Computed values

CuSrTeO₆ in P312, No. 149, point defect Liᵢ⁰, 27-atom cell
functional: HSE
remark: doubtful: the run may have ended in a false, metastable or unconverged electronic or spin state
average DOS within approximately ±0.4 eV of the Fermi level: 0.136 states/eV per atom
spin polarization near EF: 99.99 %
maximum spin magnetic moment on a single atom: 0.825 Bohr magnetons

PtNi2Al3 in Pmmm, In substituting for Al (next to 6 Al, 6 Ni and 2 Pt), 1 in 12
functional: MS-B86bl
average DOS within approximately ±0.4 eV of the Fermi level: 0.409 states/eV per atom